Simulation summary

HISS predicts that interstitial H in monoclinic HfO2 (space group P21/c) (net spin 1 μB at charge 0 and 0 μB at charge -1) (remark: one charge is never the lowest (negative U); one vibration describes it poorly; such barriers missed their lab check, and real ones can be far lower) has a ΔEb for electron capture, q = 0 (classical, from potential energy curves along the configuration coordinate) of 0.26 eV and a Marcus barrier for electron capture in charge state 0 of 0.21 eV.

HSE06 gives a complex of a Hf atom occupying a Si lattice site and the O vacancy in alpha-quartz O2Si (net spin 0 μB at charge +2 and 1 μB at charge +1, in a metastable form at charge +2) (remark: one charge is never the lowest (negative U); one vibration describes it poorly; such barriers missed their lab check, and real ones can be far lower) a classical activation energy for hole capture at charge +1, from the CC diagram of 0.05 eV.

HSE06 gives a complex of an As atom occupying a N lattice site and the Ga vacancy in hexagonal GaN (net spin 1 μB at charge 0 and 0 μB at charge -1) (remark: the same atoms are lower as another defect; it has rearranged away from the named sites; the carrier changes its orbital on the way; one vibration describes it poorly; one charge is never the lowest (negative U); from an extrapolated curve; such barriers missed their lab check, and real ones can be far lower) a ΔEb for electron capture, q = 0 (classical, from potential energy curves along the configuration coordinate) of 1.17 eV.